compound & space group & functional & result \\
\hline
Rb$_{2}$SiO$_{3}$ & P2$_{1}$/c & DFT (r2SCAN) & NN Si–O separation 1.60 Å; NN Rb–O separation 2.73 Å \\
SrAuSn$_{3}$ & Cmmm & DFT (r2SCAN) & NN Au–Sn separation 2.65 Å; NN Sr–Sn separation 3.58 Å \\
TiNi$_{15}$Sb$_{4}$ & P4/mmm & DFT (r2SCAN) & Ni–Ni nearest-neighbor distance 2.52 Å; NN Ti–Ni separation 2.52 Å; NN Ni–Sb separation 2.60 Å \\
Rb2Ho2PaSe6 & C2/m & r2SCAN+rVV10 & NN Ho–Se separation 2.85 Å; NN Pa–Se separation 2.87 Å; NN Rb–Se separation 3.42 Å \\
ZrAgIn & P$\bar{6}$m2 & DFT (r2SCAN) & NN Ag–In separation 2.74 Å; NN Zr–Ag separation 3.16 Å \\
rock-salt PbS & - & r2SCAN+rVV10 & NN Pb–S separation 2.97 Å \\
BaAg2Se2 & I4/mmm & r2SCAN+rVV10 & NN Ag–Se separation 2.76 Å; NN Ba–Se separation 3.41 Å \\
VAgAu$_{4}$ & Pmmm & DFT (r2SCAN) & Au–Au nearest-neighbor distance 2.81 Å; NN V–Au separation 2.81 Å; NN Ag–Au separation 2.86 Å \\
Ba$_{4}$Ru$_{2}$WO$_{12}$ & R3m & DFT (r2SCAN) & NN W–O separation 1.81 Å; NN Ru–O separation 1.84 Å; NN Ba–O separation 2.73 Å \\
Ba$_{2}$PtTiO$_{6}$ & Fm$\bar{3}$m & DFT (r2SCAN) & NN Ti–O separation 1.98 Å; NN Pt–O separation 2.03 Å; NN Ba–O separation 2.83 Å \\
Rb4La3PuO8 & R-3m & r2SCAN+U & NN Pu–O separation 2.42 Å; NN La–O separation 2.45 Å; NN Rb–O separation 2.97 Å \\
Li$_{2}$PrCoH$_{8}$ & P$\bar{3}$m1 & DFT (r2SCAN) & NN Co–H separation 1.52 Å; NN Li–H separation 2.02 Å; NN Pr–H separation 2.46 Å \\
Mn$_{4}$Ni$_{15}$Si & P4/mmm & DFT (r2SCAN) & Ni–Ni nearest-neighbor distance 2.43 Å; NN Ni–Si separation 2.43 Å; NN Mn–Ni separation 2.50 Å \\
LiTl$_{2}$MoCl$_{6}$ & R$\bar{3}$m & r2SCAN+U+rVV10 & NN Mo–Cl separation 2.45 Å; NN Li–Cl separation 2.46 Å; NN Tl–Cl separation 3.44 Å \\
Cs3FeCl5 & I4/mcm & r2SCAN+U+rVV10 & NN Fe–Cl separation 2.31 Å; NN Cs–Cl separation 3.39 Å \\
Cr$_{4}$Ni & Fmmm & DFT (r2SCAN) & NN Cr–Ni separation 2.46 Å; Cr–Cr nearest-neighbor distance 2.53 Å \\